| formula | symmetry | method | computed band gap [eV] | measured |
|---|---|---|---|---|
| Cu2CdSiS4 | Pmn21 | PBEsol | 1.07 | band gap 2.45 eV (orthorhombic) |
| ScNa2BO4 | No. 82 | HSE06 | 5.67 | - |
| AlGaCu2Se4 | No. 82 | WC | 0.41 | CuAl0.5Ga0.5Se2 (alloy): band gap 2.21 eV (single crystal, 10 K, from A exciton series, wavelength-modulated reflectivity) |
| Al2CuAgTe4 | No. 82 | r²SCAN+rVV10+SOC | 1.44 | - |